G₀W₀@r2SCAN (with r2SCAN's spin-orbit coupling added) run on Ge₂ON₂ [#36] finished: calculated least direct gap by G0W0 with spin-orbit coupling = 5.18 eV, calculated excess of the least direct gap over the band gap by G0W0 with spin-orbit coupling = 0.15 eV
G₀W₀@r2SCAN (with r2SCAN's spin-orbit coupling added) run on RbCl₃ [#62] finished: calculated least direct gap by G0W0 with spin-orbit coupling = 5.63 eV, calculated excess of the least direct gap over the band gap by G0W0 with spin-orbit coupling = 0.08 eV